| crystal | symmetry | case | functional | remark | result |
|---|---|---|---|---|---|
| ordered Si<sub>0.625</sub>Ge<sub>0.375</sub> | No. 215 | ε<sub>biax</sub> = -3% in the (110) plane, all other strains zero | PBEsol | - | average nearest-neighbor distance ⟨d<sub>NN</sub>⟩ 2.323 Å; d<sub>min</sub>(Ge–first shell) 2.338 Å; longest Ge bond length in the first coordination shell 2.356 Å |
| MgCdZnSe<sub>3</sub> | No. 156 | with the lattice vectors of MgCdZnS<sub>3</sub> | PBEsol | without LO-TO splitting | top zone-centre optical mode 369 cm^-1 |
| ordered Hf<sub>0.5</sub>Zr<sub>0.5</sub>O<sub>2</sub> | No. 65 | uniaxial strain ∥ [001]: +0.8% | PBEsol | - | energy relative to the unstrained structure 0.860 meV atom⁻¹; tension-positive uniaxial stress 2.930 GPa |
| HfZr<sub>3</sub>SSe<sub>7</sub> | No. 156 | - | PET-OMat-S+D3(BJ) (machine-learned potential) | - | modulus of rigidity (Hill average) 28.33 GPa; Hill Young's modulus E<sub>H</sub> 68.95 GPa; elastic constant C<sub>11</sub> 116.1 GPa; elastic constant C<sub>12</sub> 25.79 GPa; elastic constant C<sub>13</sub> 13.66 GPa; elastic constant C<sub>33</sub> 54.65 GPa |